First-principles data

Calculations on SrAg₃ (space group P6₃/mmc, hexagonal) with SOGGA yield a volume of 23.4 Å³ per atom.